Calculated properties

Within r2SCAN+rVV10, ZrNa2GeSe4 (space group C2/c) is found to have a ρ of 4.70 g/cm³, an energy relative to competing phases of 13 meV atom⁻¹ and a cohesive energy of 4.10 eV atom⁻¹.

Rb$_4$HgAs$_2$ (space group R-3m) was studied in r2SCAN+rVV10, where its ρ equals 3.95 g/cm³ and its cohesive energy equals 1.99 eV atom⁻¹.

Within r²SCAN, GeTc$_2$O$_6$ (space group P4$_2$/mnm) is found to have a ρ of 6.43 g/cm³, an energy relative to competing phases of 10 meV atom⁻¹ and a cohesive energy of 5.42 eV atom⁻¹.

Within r2SCAN+D4, Zr3Te4F4 (space group P3m1) is found to have a ρ of 5.35 g/cm³ and an energy relative to competing phases of 378 meV atom⁻¹.

Zr$_3$V$_2$GaAl$_3$ (space group P6$_3$/mcm) was studied in r²SCAN, where its ρ equals 5.41 g/cm³, its energy relative to competing phases equals 141 meV atom⁻¹, its cohesive energy equals 4.82 eV atom⁻¹ and its density of states at the Fermi energy equals 0.58 per eV per atom.

Within r²SCAN, alpha-PbF$_2$ is found to have a ρ of 8.62 g/cm³, an energy relative to competing phases of 27 meV atom⁻¹ and a cohesive energy of 4.06 eV atom⁻¹. As measured, it has a density of 8.24 g/cm³ (α, orthorhombic) and a cohesive energy of 244.2 kcal/mol (PbCl2 type).

Within r²SCAN, Th$_2$AsON (space group Cmmm) is found to have a ρ of 9.58 g/cm³, an energy relative to competing phases of 25 meV atom⁻¹ and a cohesive energy of 6.99 eV atom⁻¹.

Within r2SCAN+U+rVV10, LiTl$_2$FeCl$_6$ (space group R-3m) is found to have a ρ of 4.82 g/cm³ and an energy relative to competing phases of -10 meV atom⁻¹.

Within rev-vdW-DF2, Ba$_2$PoI$_2$ (space group R-3m) is found to have a ρ of 5.04 g/cm³.

TiAl$_2$Si (space group P4/nmm) was studied in PBE, where its ρ equals 3.59 g/cm³, its energy relative to competing phases equals 45 meV atom⁻¹, its cohesive energy equals 4.55 eV atom⁻¹ and its density of states at the Fermi energy equals 0.39 per eV per atom.

MgFe(OH)$_4$ (space group P-3m1) was studied in r2SCAN+rVV10, where its ρ equals 3.07 g/cm³, its energy relative to competing phases equals 47 meV atom⁻¹ and its cohesive energy equals 4.27 eV atom⁻¹.

Within r2SCAN+rVV10, CuGaCl$_4$ (space group P-42c) is found to have a ρ of 3.23 g/cm³, an energy relative to competing phases of -34 meV atom⁻¹ and a cohesive energy of 3.22 eV atom⁻¹.

Li$_{10}$Tl$_2$S$_7$ (space group P3m1) was studied in r2SCAN+rVV10, where its ρ equals 3.38 g/cm³, its energy relative to competing phases equals 22 meV atom⁻¹ and its cohesive energy equals 3.48 eV atom⁻¹.

Within r2SCAN+rVV10, LaVO$_3$(TeO$_3$) (space group P2$_1$) (spin polarization neglected) is found to have a ρ of 5.20 g/cm³ and a cohesive energy of 5.66 eV atom⁻¹.

RbAg (space group Pm-3m) was studied in r²SCAN, where its ρ equals 4.21 g/cm³, its cohesive energy equals 1.65 eV atom⁻¹ and its density of states at the Fermi energy equals 0.11 per eV per atom.

Within r2SCAN+rVV10, Ti$_2$CO$_2$ (space group R-3m) is found to have a ρ of 4.22 g/cm³, an energy relative to competing phases of 160 meV atom⁻¹ and a cohesive energy of 6.93 eV atom⁻¹.

Within r²SCAN, Ca$_2$Fe$_2$O$_5$ (space group Pmc2$_1$) is found to have a ρ of 3.98 g/cm³, an energy relative to competing phases of 14 meV atom⁻¹ and a cohesive energy of 5.49 eV atom⁻¹. In the lab, Ca2Fe2O5 (Pnma) shows a density of 3.98 g/cm³.

SrZnIn (space group P6$_3$/mmc) was studied in r²SCAN, where its ρ equals 5.38 g/cm³, its cohesive energy equals 2.31 eV atom⁻¹ and its density of states at the Fermi energy equals 0.51 per eV per atom.

RbPdAuCl4 (space group C2/m) was studied in r²SCAN, where its ρ equals 4.08 g/cm³, its energy relative to competing phases equals 44 meV atom⁻¹ and its cohesive energy equals 2.94 eV atom⁻¹.

Within r²SCAN, ThMn2AlGe (space group P4/nmm) is found to have a ρ of 7.59 g/cm³, an energy relative to competing phases of 50 meV atom⁻¹, a cohesive energy of 4.42 eV atom⁻¹ and a density of states at the Fermi energy of 0.53 per eV per atom.

Within r²SCAN, U$_4$BeSi$_3$ (space group Pmmn) is found to have a ρ of 12.21 g/cm³, a cohesive energy of 5.24 eV atom⁻¹ and a density of states at the Fermi energy of 0.80 per eV per atom.

Ba$_4$Bi$_2$O (space group I-42d) was studied in r2SCAN+rVV10, where its ρ equals 5.96 g/cm³, its energy relative to competing phases equals 270 meV atom⁻¹ and its cohesive energy equals 3.87 eV atom⁻¹.

Within r²SCAN, EuGaSnH (space group P3m1) is found to have a ρ of 6.77 g/cm³, an energy relative to competing phases of 4 meV atom⁻¹, a cohesive energy of 3.21 eV atom⁻¹ and a density of states at the Fermi energy of 0.02 per eV per atom.

Within r2SCAN+D4, N$_2$S$_3$O (space group Cc) is found to have a ρ of 1.99 g/cm³ and an energy relative to competing phases of 411 meV atom⁻¹.